DFT results

Compound  Symmetry  Case  Functional  Remark  Lattice thermal conductivity at 300 K for a defect concentration of 1 × 10²¹ cm⁻³ [W/m-K]
4H-SiC  P63mc  Ta on Si's site, 4H polytype, quasi-cubic (k) Si site, charge +1, no free-carrier scattering, averaged over directions  HSE06 (partly with r2SCAN force constants) + T-matrix and Boltzmann transport  the same calculation in r2SCAN missed its lab check on dopants that give free carriers; the defect's scattering is probably a little low; rough, as it's largely extrapolated to long waves; from a small supercell, whose images affect the defect strongly  40.1